| Crystal | Space group | Functional | Result |
|---|---|---|---|
| Nb3Si2 | P4/mbm | r2SCAN meta-GGA | lattice constant a 6.730 Å; lattice constant c 3.506 Å; density 7.005 g/cm³; mean distance to the nearest neighbour 2.536 Å |
| W3Al | Immm | DFT-LDA | density of states within about 0.2 eV of the Fermi level 0.663 states/eV per atom; mean Fermi velocity 4.079 10⁵ m/s |